a (112)-oriented AgLa₅Se₈ surface (I-4, no. 82) was studied in r²SCAN+rVV10, where its surface energy equals 0.76 J/m².

The (11-1) surface of HfZr3O8 (P1) was studied in r²SCAN+rVV10, where its surface energy equals 1.59 J/m².

Within r²SCAN+D4, a (0001)-oriented IrPtTe₃ surface (R-3m, no. 166) is found to have a surface energy of 0.34 J/m².

Within DFT (r2SCAN), a (01-12)-oriented N₂Ti₃ surface (R-3c, no. 167) is found to have a surface energy of 2.27 J/m².

The (10-12) surface of TiCrC2 (P63/mmc) was studied in DFT (r2SCAN), where its surface energy equals 2.38 J/m².

Within DFT (r2SCAN), the (010) surface of HgTl5Te2 (Pbam) is found to have a surface energy of 0.21 J/m².

Within r²SCAN+rVV10, a (10-10)-oriented wurtzite ClLi surface is found to have a surface energy of 0.32 J/m².

Within DFT (r2SCAN), a (110)-oriented pyrochlore O₇Ti₂Y₂ surface is found to have a surface energy of 1.30 J/m².